formula	symmetry	theory	energy of formation [eV/atom]
BaSnN2	I-42d	RPA@r²SCAN	-0.4